Simulation summary

ordered CuTa0.75Nb0.25O3 (space group #5) | HSE | cell volume per atom: 14.1 Å3/atom
Ta3NbPt (space group #8) | r²SCAN | cell volume per atom: 17.3 Å3/atom